Task: estimate the r²SCAN result for Sb on the C site in 4H-silicon carbide (4H, hexagonal carbon site, neutral defect with 1 unpaired electron).
Answer: distance from Sb to Si (the 2 nearest Si) 2.31 Å, stretching force constant between Sb and Si (the 2 nearest Si) 17.5 eV/Å², distance from Sb to Si (the 3rd nearest Si) 2.33 Å, stretching force constant between Sb and Si (the 3rd nearest Si) 16.5 eV/Å², distance from Sb to Si (the 4th nearest Si) 2.35 Å and stretching force constant between Sb and Si (the 4th nearest Si) 14.1 eV/Å²